| formula | symmetry | case | theory | result |
|---|---|---|---|---|
| FePtNi | P3m1 | +2% biaxial strain in the (0001) plane | PET-OMat-S (machine-learned potential) | energy relative to the unstrained structure 11.68 meV per atom; ⟨σ∥⟩ (tension positive) 6.599 GPa |
| Sc5Al3N8 | R-3m | - | r²SCAN | unit-cell parameter a 3.079 angstrom; lattice constant c 59.97 angstrom; density ρ 4.228 g/cm3; mean distance to the closest neighbouring atom 2.153 angstrom; minimum first-shell coordination distance d_min of N 2.103 angstrom; longest N–neighbour distance in the first coordination sphere 2.217 angstrom |